According to DFT-PBEsol, Sn₂Rh₃CoSc₂ in Fmmm, #69 has a bulk modulus B of 167 GPa.

According to DFT-HSE06, Bi₂TiZr₆ in P6̄2m, #189 has a bulk modulus B of 100 GPa.